DFT results

formula; space group; system; method; remark; result
zircon-type hafnium silicate; -; V_Hf, total magnetization (μB): 0 for q = 0, 1 for q = -1; DFT (r2SCAN); "one charge is never the lowest (negative U); one vibration describes it poorly; such values missed their lab check"; "effective vibrational quantum ħΩ at charge 0 along the generalized coordinate Q between charge states 0 and -1 86 meV; Huang–Rhys factor on the q = -1 potential energy surface, starting from the q = 0 structure 140; effective vibrational quantum ħΩ at charge -1 along the generalized coordinate Q between charge states 0 and -1 28 meV"
monoclinic IGZO; P2/m; Zn_Ga, cation-ordered structure, total magnetic moment 2 μB for q = +1 and 1 μB for q = 0, metastable configuration at q = +1; DFT (r2SCAN); "one charge would lose its carrier to a band; depends on the cell's size; such values missed their lab check"; "effective vibrational quantum ħΩ at charge +1 along the generalized coordinate Q between charge states +1 and 0 24 meV; Franck–Condon energy E_FC in final charge state 0, from the ground-state geometry of initial charge state +1 0.30 eV; Huang–Rhys factor on the q = 0 potential energy surface, starting from the q = +1 structure 4.9; effective vibrational quantum ħΩ at charge 0 along the generalized coordinate Q between charge states +1 and 0 30 meV; emission FWHM at 0 K for electron capture in charge state +1 0.33 eV"
monoclinic hafnium oxide; -; Sr_Hf, total spin moment of 0 μB in the 0 charge state and 1 μB in the -1 charge state, with a metastable structure in the -1 charge state; hybrid DFT (HSE06); "one charge is never the lowest (negative U); one vibration describes it poorly; such values missed their lab check"; "effective vibrational quantum ħΩ at charge 0 along the generalized coordinate Q between charge states 0 and -1 72 meV; Huang–Rhys factor on the q = -1 potential energy surface, starting from the q = 0 structure 93; effective vibrational quantum ħΩ at charge -1 along the generalized coordinate Q between charge states 0 and -1 42 meV"
alpha-quartz silica; P3_221; (F_i + H_i) complex, total spin moment of 1 μB in the +1 charge state and 0 μB in the 0 charge state, with a metastable structure in the +1 charge state; DD-r2SCAN; such values missed their lab check; "effective vibrational quantum ħΩ at charge +1 along the generalized coordinate Q between charge states +1 and 0 31 meV; Franck–Condon energy E_FC in final charge state 0, from the ground-state geometry of initial charge state +1 2.14 eV; Huang–Rhys factor on the q = 0 potential energy surface, starting from the q = +1 structure 45; effective vibrational quantum ħΩ at charge 0 along the generalized coordinate Q between charge states +1 and 0 43 meV; emission FWHM at 0 K for electron capture in charge state +1 0.77 eV"